First-principles data

- free-standing Hf0.5Zr0.5O2 slab (parent phase: tetragonal P42/nmc, orientation: (101), cation layers: 6), indexed on a 3.6 × 3.6 × 5.2 Å cell, Hf and Zr in alternate planes, bare, doped with 1 Mg for Hf and 1 O vacancy per 45 Å² cell, dopants in the outermost cation layer: LDA on r2SCAN+rVV10 geometries (remark: the same calculation in r2SCAN+rVV10 missed its lab check; the doped film is only metastable; includes the doped film's leaving its phase with the dopants in the middle) segregation energy from the film's middle (negative if favorable) -0.418 eV per Mg